{"compound": "amorphous In-Ga-Zn oxide (In:Ga:Zn = 4:1:1)", "system": "O atom (bonded to 3 In; 3.30 Å from the defect) at interstitial H (charge +1; as a hydroxyl; nearest metals In at 2.4 Å, In at 2.6 Å, In at 2.7 Å, Ga at 2.8 Å and Ga at 2.8 Å)", "method": "LAK on r2SCAN geometries", "remark": "such values missed their lab check; a learned potential made the glass; includes a lasting rearrangement of the glass; the sign means little, as η is near 1", "¹⁷O quadrupole coupling C_Q (eQV_zz/h) [MHz]": -5.31}
{"compound": "alpha-Al2O3", "space_group": "R-3c", "system": "Sc on Al's site, net spin 0 μB at charge 0 and 1 μB at charge -1", "method": "HSE06", "mass-weighted structural difference ΔQ = (Σ m_i ΔR_i²)^½ between charge states 0 and -1 [amu^½ Å]": 1.05, "maximum ionic displacement between the 0 and -1 charge states [Å]": 0.09}
{"compound": "single W adatom on the Cu(111) surface alloy with 25 at.% Ni in the outermost layer", "method": "transition-state theory on r2SCAN+rVV10", "remark": "not checked against measurements; the added element's arrangement is assumed", "Γ_hop per path in the easiest direction at 25 °C [s⁻¹]": 2.6, "Γ_hop per path in the easiest direction at 100 °C [s⁻¹]": 620, "Γ_hop per path in the easiest direction at 250 °C [s⁻¹]": 320000, "Γ_hop per path in the easiest direction at 400 °C [s⁻¹]": 1e+07}
{"compound": "ScAl", "space_group": "Pm-3m", "system": "free-standing 2.39 nm thick (110) film, 10 atomic layers", "method": "RPBE on rescaled r2SCAN geometries", "remark": "not checked against measurements", "per-atom excess energy E_exc vs. bulk (0 K) [eV atom⁻¹]": 0.119, "effective surface energy γ_eff at 0 K (excess energy per nominal area) [J m-2]": 1.16}
{"compound": "reaction Ti(cyclo[CCHCHCHCH])Cl3* → TiCl3* + cyclo[CCHCHCHCH]* on Si/Ti-terminated C54-TiSi2(131) (axes a < b < c)", "method": "rev-vdW-DF2", "remark": "this method puts whole depositions too far uphill; an adsorbate's ring lies on the surface, and has nearly left its metal; close to its periodic image, so may depend on the cell's size", "reaction energy with each species adsorbed separately [eV]": -1.40}
{"compound": "α-cristobalite SiO2(101) slab with 4.9 single Si–OH groups per square nanometer of surface", "system": "reaction O-SiH2(NHtBu)* + MeOH → O-SiH2(OMe)* + tBuNH2 (co-reactant's ligand exchange; following O-H* + SiH2(NHtBu)2 → O-SiH2(NHtBu)* + tBuNH2; the grafted Si is bonded to one O of the surface), in-plane supercell area of 1.63 nm²", "method": "HSE06-D3(BJ)//r2SCAN+rVV10 with a CCSD(T) cluster correction", "remark": "not checked against measurements; the by-product is still bonded", "reaction energy from isolated reactants to adsorbed products (before desorption) [eV]": -0.28, "volatile by-product desorption energy [eV]": 0.11}
{"compound": "Al7BN8", "space_group": "Cm, monoclinic", "system": "Co_Al, alloy with ordered site occupancy, 4b crystallographic site with 4 adjacent nitrogen atoms, 1.90 Å away on average", "method": "r2SCAN", "Co local moment for q = 0 (PAW sphere) [μB]": 2.81, "Co local moment for q = -1 (PAW sphere) [μB]": 2.47, "Co local moment for q = -2 (PAW sphere) [μB]": 1.99}
{"compound": "germanium (100) surface, initially bare with p(2×2) buckled dimers, after adsorption of 6.3 × 10¹⁴ HCl molecules/cm²", "system": "removal of one surface atom as GeCl4(g), surface area of 1.28 nm² per cell", "method": "HSE06//r2SCAN+rVV10", "remark": "not checked against measurements; a rebuilt layer, which a real surface needn't reach; an upper bound", "ΔE_removal at the most favorable site found, with any ligands drawn from the surface [eV]": 3.06}
{"compound": "ordered GeSe0.75S0.25", "space_group": "P-1, triclinic", "system": "Ga_Ge, ordered alloy, Wyckoff position 2i with 1 S and 2 Se neighbors at an average distance of 2.53 Å", "method": "DD-RSH-CAM", "remark": "a charge may not be stable; this method missed its lab check", "ε(0/1+) − E_v [eV]": 0.38, "E_c − ε(0/1+) [eV]": 1.03, "ε(1−/0) − E_v [eV]": 0.51, "E_c − ε(1−/0) [eV]": 0.90}
{"compound": "gas-phase reaction of Ru(CH2CHCH2)2 with H2O giving the oxidative-addition product RuH(CH2CHCH2)2(OH)", "method": "PBE0-D3(BJ)//ωB97X-D3(BJ)", "remark": "the same calculation in ωB97M-V missed its lab check on activation energies", "activation enthalpy at 298 K relative to the separated reactants on the singlet surface [kJ/mol]": 30.9}
{"compound": "amorphous In-Zn-O with In:Zn = 2:1", "system": "In atom (bonded to 5 O and 1 H; to 5 O without the defect; 2.03 Å from the defect) at interstitial H (charge -1; as H on metal; nearest metals In at 1.9 Å, In at 2.0 Å, Zn at 2.5 Å, Zn at 2.8 Å and In at 3.0 Å)", "method": "r2SCAN", "remark": "not checked against measurements; a learned potential made the glass; usually not the lowest form at this charge; without the cell's charged background, about 0.2 eV higher per unit of positive charge; with the core hole its sign may differ", "initial-state In 1s binding energy relative to the average for indium in the defect-free film [eV]": -0.29, "In 1s binding energy shift without final-state effects, relative to the same atom in the absence of the defect [eV]": 0.01}
{"compound": "c-diindium trioxide", "system": "(Al_In–Mo_In) defect complex, charge +2, spin 1/2, on the In site with 6 O at a mean 2.18 Å and the In site with 6 O at a mean 2.19 Å, about C1 symmetry, nucleus: Mo with 6 O at 1.81 to 2.24 Å, part of the defect and with the most spin", "method": "PBEsol on HSE06 geometries", "spin-up minus spin-down electron count in the atom's Voronoi cell [electrons]": 0.652}
{"compound": "wurtzite ZnO(10-10) fluorinated to 11.9 F/nm²", "system": "O atom (bonded to C, and to Zn of the surface; accepting an H bond from O) of intact adsorbed hexafluoroacetylacetone (enol), areal coverage of 0.75 per square nanometer", "method": "r2SCAN ΔSCF on r2SCAN+rVV10 geometries", "remark": "its lab check passed, but had no case like this; the surface is metastable, as it has a lower form; at best metastable, as a reacted form is lower; a bond of the surface opens", "initial-state contribution to the O 1s core-level shift relative to the substrate peak [eV]": 1.06}
{"compound": "gallium mononitride (GaN)", "system": "(Cd_Ga–Cd_Ga) defect complex, charge +1, spin 3/2, about C1 symmetry, nucleus: N with 2 Ga at 1.90 to 1.91 Å and 2 Cd at 2.14 to 2.17 Å, with the most spin", "method": "HSE06", "N_p↑ − N_p↓ in the atom's PAW sphere [electrons]": 0.391}
{"compound": "a perfect crystal of fluorite NiSi2", "system": "pulled normal to (111) at 0 K with the lateral lattice held and no shear, in its smallest cell, which allows no slip", "method": "r2SCAN", "remark": "not checked against measurements", "peak normal stress σ_max in an ab initio tensile test [GPa]": 29.1}
{"compound": "gas-phase dissociative electron attachment e⁻ + Ga(OH)(Me-amd)2 → Ga(Me-amd)2 + OH⁻", "system": "Me-amd: N,N'-dimethylacetamidinato", "method": "r2SCAN-D4//ωB97X-D3(BJ)", "remark": "not checked against measurements", "thermochemical onset at 0 K [eV]": 2.81}